H at the Σ3 (111)[1-10] STGB in bcc Mo, interstitial solute, N/A = 2.91 nm⁻²
functional: LAK + Landauer transport
remark: the same calculation in r2SCAN missed its lab check on pure metals' clean boundaries
ΔγGB (specific resistance change from the clean GB): 0.092 fΩ m²
area-normalized resistance: 0.896 fΩ m²
mean electron reflection probability: 51.0 %
Landauer conductance divided by cross-sectional area: 0.5696 ×10¹⁵ S/m²

gaseous HfF(NMe2), name: (dimethylamido)fluorohafnium
functional: ωB97M-V//ωB97X-D3(BJ)
remark: not checked against measurements
first vertical ionization energy: 6.82 eV
AIE: 6.59 eV
vertical electron affinity (VEA): 0.16 eV
electron affinity E(optimized neutral) − E(optimized anion): 0.31 eV
first VDE of the corresponding monoanion: 0.42 eV

rock-salt phase of MgO, stress-free, space group Fm-3m
functional: r²SCAN+rVV10
remark: not checked against measurements
mean magnesium–ligand distance: 2.093 Å
effective coordination number of Mg: 6

initially bare GaAs(110), after adsorbing 8.9 HF per nm², reaction HF(g) → HF(surface, split or whole), 1.35 nm² cell
functional: HSE06//r²SCAN+rVV10
remark: r2SCAN+rVV10 missed its lab check on metals
ΔEr averaged over coverage from 0 to this value: -0.63 eV
interval-averaged reaction energy (coverage from 6.7/nm² to the current coverage): -0.41 eV

(101) surface of α-cristobalite SiO2 with 4.9 Q³ silanols/nm², band of the bend of CH bonded to two C (mixed with the skeletal bend at C bonded to two C and Si; the 6th highest in wavenumber of 7 such; one mode per cell) at the reacting site after the step O-H* + SiPh(OMe)3 → O-SiPh(OMe)2* + MeOH, A_cell = 1.6 nm²
functional: r²SCAN+rVV10
remark: the product may have lower forms
band composition (share of the assigned motion): 45 %

beta-Si3N4, rhodium interstitial (Rh_i), total magnetic moment 1 μB for q = +2 and 2 μB for q = +1
functional: DD-r²SCAN
remark: a lower electronic state was found; such values missed their lab check
free-to-bound emission linewidth at 0 K (electron capture in charge state +2): 0.63 eV

diamond cubic Si, tungsten on a lattice site (W_Si), charge 0, spin 1, about Td symmetry, nucleus: W with 4 Si at 2.44 to 2.45 Å, part of the defect and with the most spin
functional: PBEsol on HSE06 geometries
remark: transition-metal guests' couplings missed their lab check; much of the isotropic part may be the PAW potential's error; the PAW potential made test molecules' isotropic parts too large; the orbital term is left out, and may be large; the isotropic part lacks core polarization
¹⁸³W Fermi contact coupling a_iso: -15.4 MHz

O-vacancy defect near the interface between Si4O5N2 and Si(001), 0.3 Å into the amorphous Si4O5N2 from interface 1, total charge 0, reaction: Si-Si + NH3 → Si-NH2 + H-Si
functional: HISS
remark: one path at one site in one model; an end point may not be fully relaxed; more than one step, with one saddle converged; not checked against measurements
Ea,rev: 3.19 eV

Pt (Fm-3m), free-standing 0.42 nm thick (110) film, 3 atomic layers, 300 K, current along [1-10]
functional: r²SCAN on rescaled PBEsol geometries
remark: not checked against measurements
Sharvin conductance per unit width: 8.86 G₀/nm
Sharvin conductance per unit area: 1.64 ×10¹⁵ S/m²
ballistic G/A as a fraction of the bulk value: 0.807
ratio of electrical conductivity to that of the bulk for a common constant relaxation time: 0.944
majority-spin fraction of the ballistic conductance: 45 %

non-crystalline InGaZnO4, Zn atom (neighbours O at 1.94, 2.02, 2.08 and 2.24 Å; H at 1.78 Å; nearest metal Zn at 2.93 Å; 1.78 Å from the defect) at interstitial H (charge -1; as H on metal; nearest metals Zn at 1.8 Å, Ga at 1.8 Å, In at 2.1 Å, In at 2.7 Å and Zn at 3.1 Å)
functional: LAK on r²SCAN geometries
remark: such values missed their lab check; a learned potential made the glass; usually not the lowest form at this charge; the sign means little, as η is near 1
nuclear quadrupole coupling constant C_Q of ⁶⁷Zn: 27.2 MHz
quadrupolar asymmetry parameter ηQ: 0.89

amorphous In-Ga oxide (In:Ga = 1:5), O atom (of a hydroxyl; neighbours Ga at 1.91 Å (which has 4 O), Ga at 1.97 Å (5 O); H at 0.999 Å; 1.0 Å from the defect) at interstitial H (charge +1; as a hydroxyl; nearest metals Ga at 2.3 Å, Ga at 2.4 Å, Ga at 2.5 Å, In at 3.1 Å and In at 3.2 Å)
functional: LAK ΔSCF on r²SCAN geometries
remark: a learned potential made the glass; without the cell's charged background, about 0.2 eV higher per unit of positive charge
O 1s binding energy relative to the average for oxygen in the defect-free film: 1.70 eV

the gas-phase reaction SiH2Me2 → SiH2Me + Me
functional: a collision-limit estimate on r²SCAN-D4//PBE0-D3(BJ)
remark: not checked against measurements
upper-limit estimate of log10(k∞ / s⁻¹) at T = 200 °C: -19.6
upper-limit estimate of log10(k∞ / s⁻¹) at T = 300 °C: -12.9
upper-limit estimate of log10(k∞ / s⁻¹) at T = 400 °C: -8.2

reaction Ta(N(CH3)2)2(NH3)* → Ta(N(CH3)2)(NH3)* + N(CH3)2* on N-terminated ε-TaN(10-11)
functional: harmonic transition-state theory on rev-vdW-DF2
remark: this method missed its lab check on barriers; close to its periodic image, so may depend on the cell's size
base-10 logarithm of the forward reaction rate constant in s⁻¹ at 200 °C: 5.2
base-10 logarithm of the forward reaction rate constant in s⁻¹ at 300 °C: 6.7
base-10 logarithm of the forward reaction rate constant in s⁻¹ at 400 °C: 7.8
300 °C reverse rate constant per site at unit coverages, log10(k/s⁻¹): 4.1

the gas-phase dissociative electron attachment e⁻ + SnFCl → SnF⁻ + Cl
functional: CCSD(T)//ωB97X-D3(BJ)
remark: not checked against measurements
0 K thermochemical threshold energy: 2.90 eV

gas-phase dissociative ionization e⁻ + Ti(C5Me5)(OMe)2 → Ti(OMe)2 + C5Me5⁺ + 2 e⁻
functional: ωB97M-V//ωB97X-D3(BJ)
remark: not checked against measurements
0 K thermochemical threshold energy: 10.73 eV

gas-phase reaction Si5H12 + HF → Si(SiH3)3F + SiH4
functional: ωB97M(2)//PBE0-D3(BJ)
remark: not checked against measurements
ΔH(298 K) of reaction: -86.8 kJ/mol

Ne–Pt pair (neutral atoms, isolated), pair energy minus the sum of the isolated-atom energies, lowest state found
functional: scalar-relativistic MP2
remark: not checked against measurements; lacks spin-orbit coupling, which matters here
interaction energy at a separation of 2.6 Å: 0.111 eV
interaction energy at a separation of 2.8 Å: 0.045 eV

H2O on amorphous Al2O3 with fluorine at 7.2 per nm², molecularly adsorbed at 0.90 per nm²
functional: RPA+rSE@PBEsol//r²SCAN+rVV10
remark: not checked against measurements; one small patch, and a learned potential made the glass; the surface is metastable, as it has a lower form; a bond of the surface opens
adsorption energy, defined as E(adsorbate/surface) − E(surface) − E(free adsorbate): -1.33 eV

4H-SiC, phosphorus substitutional on silicon adjacent to the silicon vacancy (P_Si–V_Si), 4H polytype, charge -1, spin 1, on the hexagonal site of Si and the quasi-cubic site of Si, about Cs symmetry, nucleus: C with 3 Si at 1.82 Å, 3.32 Å from the atom with the most spin
functional: r²SCAN on HSE06 geometries
remark: in a test radical the isotropic part was over 25% off the all-electron value
carbon-13 contact hyperfine coupling: 71.3 MHz
anisotropic ¹³C HFC A_aniso (A∥ = A_iso + 2A_aniso): 19.2 MHz

a 2-atom W cluster on bare α-MoO3(010), unreacted with the surface
functional: r²SCAN+rVV10
remark: this method missed its lab check; a much lower form may have been missed
energy of the heaped or upright form less the flat-lying form: 3.82 eV

Mg at the Mo/β-Si3N4 coincidence phase boundary, (110) plane of Mo against (0001) plane of β-Si3N4, A = 1.05 nm² per solute, coincidence lattice of 15:2 surface meshes, azimuthal rotation 19.5°, Si3N4 strained by 3.6% and 1.5%
functional: r2SCAN
remark: not checked against measurements; an idealized interface, with no sites tried inside the Si3N4
min E_seg vs. substitutional solute in bulk Mo (E_seg < 0: segregation favored): -1.38 eV

the gas-phase dissociation PbCl⁺ → Pb⁺ + Cl
functional: ωB97M-V//ωB97X-D3(BJ)
remark: not checked against measurements
E_diss at 0 K: 2.79 eV

SiH2(NHtBu)2 adsorbed on chlorinated monoclinic HfO2(-111), with 2.3 terminal Cl and 6.9 bridging Cl per nm², molecularly adsorbed at 0.76 per nm²
functional: HSE06-D3//r²SCAN+rVV10
remark: not checked against measurements
adsorption energy, defined as E(adsorbate/surface) − E(surface) − E(free adsorbate): -0.86 eV

Pd–Xe pair (neutral atoms, isolated), pair energy minus the sum of the isolated-atom energies, lowest state found
functional: scalar-relativistic MP2
remark: not checked against measurements
interaction energy at a separation of 0.35 Å: 9192.8 eV
interaction energy at a separation of 0.4 Å: 6381.8 eV
interaction energy at a separation of 0.45 Å: 4627.6 eV
interaction energy at a separation of 0.5 Å: 3438.9 eV
interaction energy at a separation of 0.6 Å: 1952.2 eV
interaction energy at a separation of 0.7 Å: 1131.6 eV

SrAg2Ge2 (I4/mmm)
functional: r2SCAN
remark: not checked against measurements
contribution of open sheets to the total Fermi surface area: 98 %
contribution of closed hole sheets to the total Fermi surface area: 2 %

reaction Ni(dmap)2* → Ni(CH3N(CH3)CHCH(CH3)O)(dmap)* + H* on Ni/Si-terminated NiSi(111) precovered with 2.6 Si per nm², 1.54 nm² cell, dmap: 1-dimethylamino-2-propoxide
functional: rev-vdW-DF2
remark: this method missed its lab check on clean surfaces' barriers
barrier height from the adsorbed reactant to the transition state: 2.17 eV
ETS − E(gas-phase reactant): 0.33 eV

dissociation of adsorbed N(CH3)3 into CH3N(CH2)CH3* and H* on Al-terminated θ-CuAl2(001)
functional: RPBE//rev-vdW-DF2
remark: not checked against measurements
surface reaction energy ΔE, each adsorbate in its own cell: 0.28 eV

amorphous In-Ga-Zn-O (In:Ga:Zn = 1:1:2), O vacancy (charge +1; the missing O was bonded to 2 In and 1 Ga; nearest metals Ga at 1.8 Å, In at 2.2 Å, In at 2.2 Å, Ga at 3.3 Å and Ga at 3.5 Å)
functional: HSE06
remark: not checked against measurements; a learned potential made the glass; it may ionize in a larger cell
energy relative to the average of the two neighboring charge states (positive if this form is never stable): 0.48 eV

BaSi2 (P6/mmm), r2SCAN-relaxed structure
functional: HSE06
remark: the lattice has imaginary phonons at 295 K in one or more functionals
Sharvin conductance per unit area through the (0001) plane: 0.331 ×10¹⁵ S/m²
Sharvin conductance per unit area through the (10-10) plane: 0.691 ×10¹⁵ S/m²
Sharvin conductance per unit area through the (11-20) plane: 0.695 ×10¹⁵ S/m²
Sharvin conductance per unit area through the (10-11) plane: 0.600 ×10¹⁵ S/m²

Ir(111) (clean surface), Cl atom (bonded to 3 Ir of the surface) of reacted InCl3 (split into Cl2In (on Ir) and Cl (on Ir)), coverage = 0.98/nm2
functional: RPBE ΔSCF on r²SCAN+rVV10 geometries
remark: not checked against measurements; other products may be lower
ΔBE(Cl 2p3/2) vs. Cl bonded to In in InCl3(g) (adsorbate-free surface work function Φ added): -1.66 eV

c-BN, hydrogen substitutional on nitrogen (H_N)
functional: r²SCAN with HSE06 band edges
remark: the host's gap may be too narrow
(2+/1+) thermodynamic transition level above the valence band edge: 3.18 eV
(2+/1+) thermodynamic transition level below the conduction band edge: 2.61 eV
(1+/0) thermodynamic transition level above the valence band edge: 3.60 eV
(1+/0) thermodynamic transition level below the conduction band edge: 2.19 eV
(0/2-) thermodynamic transition level above the valence band edge: 4.02 eV
(0/2-) thermodynamic transition level below the conduction band edge: 1.77 eV

gas-phase reaction Ru(iPrCp)2 → Ru(iPrCp) + iPrCp
functional: ωB97M-V//PBE0-D3(BJ)
remark: not checked against measurements; unsure, as CCSD(T) disagrees
BDE_298: 582.5 kJ/mol
reaction Gibbs energy, ΔrG, at T = 298 K and p = 1 bar: 508 kJ/mol
reaction Gibbs energy, ΔrG, at T = 500 K and p = 1 bar: 456 kJ/mol
reaction Gibbs energy, ΔrG, at T = 700 K and p = 1 bar: 404 kJ/mol